Computed values

At the r²SCAN level, CoNiGe2Si2 (space group R3m) (+1% biaxial strain in the (0001) plane) shows a strain normal to the (0001) plane of -0.791 %.
According to PBEsol, MnCo3 (space group P6_3/mmc) (-1% biaxial strain in the (0001) plane) has a strain normal to the (0001) plane of 0.584 %.
At the r²SCAN level, Nb2V3Fe (space group R-3m) (+0.8% biaxial strain in the (0001) plane) shows a strain normal to the (0001) plane of -0.875 %.
According to PBEsol, Zn3PrBi2 (space group P-3m1) (+2.4% biaxial strain in the (0001) plane) has a strain normal to the (0001) plane of -1.627 %.
At the PBEsol level, Sb4MnSe8 (space group R-3m) (+1.6% biaxial strain in the (0001) plane) shows a strain normal to the (0001) plane of -1.428 %.
At the r²SCAN level, La3CuSnSe7 (space group P6_3) (+2% biaxial strain in the (0001) plane) shows a strain normal to the (0001) plane of -2.086 %.
At the HSE06 level, Be4Zn2Se5Te (space group P3m1) (-0.5% biaxial strain in the (0001) plane) shows a strain normal to the (0001) plane of 0.206 %.
At the PBEsol level, Ni5Cu7 (space group P3m1) (-2.4% biaxial strain in the (0001) plane) shows a strain normal to the (0001) plane of 1.587 %.
At the HSE06 level, LaTlSeTe (space group P-6m2) (-1.6% biaxial strain in the (0001) plane) shows a strain normal to the (0001) plane of 1.281 %.
According to r²SCAN+rVV10, ordered ZrSe1.2Te0.8 (space group P-3m1) (-0.5% biaxial strain in the (0001) plane) has a strain normal to the (0001) plane of 0.287 %.
At the r²SCAN level, Pb3SSe2 (space group P-3m1) (-1.5% biaxial strain in the (0001) plane) shows a strain normal to the (0001) plane of 1.549 %.
At the r²SCAN+D3(BJ) level, Hf2Zr2NbS10 (space group P3m1) (-0.5% biaxial strain in the (0001) plane) shows a strain normal to the (0001) plane of 0.199 %.
At the r²SCAN level, vanadium(II) selenide (space group P6_3/mmc) (-1% biaxial strain in the (0001) plane) (remark: not the ground state) shows a strain normal to the (0001) plane of 0.788 %.
According to PBEsol, CaCo3CuB (space group P6/mmm) (-0.75% biaxial strain in the (0001) plane) has a strain normal to the (0001) plane of 0.652 %.
According to r²SCAN, TiBi2FeO6 (space group R-3) (-3% biaxial strain in the (0001) plane) has a strain normal to the (0001) plane of 2.286 %.
According to r²SCAN, Sn4Ge5Si5 (space group R3m) (-2% biaxial strain in the (0001) plane) has a strain normal to the (0001) plane of 0.851 %.